Formula & Case & Theory & Remark & Result \\
\hline
reaction NH3* → NH2* + H* on Ru(0001) precovered with 0.6 cymene per nm² & 1.59 nm² cell, cymene: p-cymene & harmonic transition-state theory on optB88-vdW//rev-vdW-DF2 & the same calculation in rev-vdW-DF2 missed its lab check on clean surfaces' barriers & log10 of the forward rate coefficient in s⁻¹ at 200 °C 1.3; log10 of the forward rate coefficient in s⁻¹ at 300 °C 3.4; log10 of the forward rate coefficient in s⁻¹ at 400 °C 4.8; log10 of the reverse rate coefficient in s⁻¹ per surface site at 300 °C, for unit coverages of the reacting species 1.5 \\
MoOBr3* → MoOBr2* + Br* on Mo(110) already carrying 8.9 × 10¹⁴ C adatoms/cm² & in-plane cell area 1.12 nm² & harmonic transition-state theory on RPBE//rev-vdW-DF2 & the surface itself rearranges; an adsorbed state may be short-lived; the layer has a lower arrangement that the search missed; may include a further rebuilding of the surface & log10 of the forward rate coefficient in s⁻¹ at 200 °C 12.5; log10 of the forward rate coefficient in s⁻¹ at 300 °C 12.5; log10 of the forward rate coefficient in s⁻¹ at 400 °C 12.5 \\